Computed values

aqueous-phase [PbF3]−, trigonal pyramidal, singlet; B3LYP-D4/C-PCM with no outer waters; Pb-F distance 2.234 Å